Computed values

Q: What does r²SCAN give for TcOF$_{3}$ (No. 19)?
A: The volume is 12.2 Å³ per atom.

Q: What does r²SCAN+rVV10 give for VSrTlS$_{4}$ (No. 11)?
A: The electrons per atom (filled shells, Tl 6s) is 1.9, the band centre from the valence band top (filled shells, Tl 6s) is -3.61 eV, the electrons per atom (filled shells, Tl 6p) is 0.9, the electrons per atom (filled shells, V 3d) is 3.7, the band centre from the valence band top (filled shells, V 3d) is -2.30 eV and the electrons per atom (filled shells, S 3p) is 4.7.